At the a mean-field microkinetic model on optB88-vdW//rev-vdW-DF2 (worse than guessing on published processes) level, thermal ALD of RuSi using Ru3(CO)12 followed by SiH2I2 on Ru/Si-terminated CsCl-type RuSi(110) (doses: 10 Pa for 2 s then 100 Pa for 10 s, with 5 s purges) (remark: this model missed its lab check; growth from the precursor alone may be false; the model has no sink for the precursor's carbon, so any that stays limits growth; some by-products' volatility is assumed; unlimited, CVD-like growth from an endless supply of gas, off the film's composition) shows a net Ru growth per cycle at 300 °C of 74000 atoms/nm² and a net Si growth per cycle at 300 °C of 110000 atoms/nm². According to r2SCAN+rVV10, 4-atom Pd cluster on the Co(0001) surface (lowest form found, unreacted with the surface) (remark: this method missed its lab check; this method wrongly makes the bulk metal magnetic) has an E/atom above the bulk metal of 0.26 eV.